Calculated properties

Within r2SCAN+rVV10, C10H10Cl2N6O in P-1 is found to have an electron effective mass m* of 9.20 m₀.
Within r²SCAN, NaCd2F5 in No. 63 is found to have a formation enthalpy of -2.6 eV/atom.